First-principles data

At the r2SCAN+rVV10 level, CsGaSnS4 (P21/m) shows a m_e* of 1.30 m_0.
According to r2SCAN, YCo6Ga6 (Immm) has a magnetic moment per atom of 0.00 μB per atom.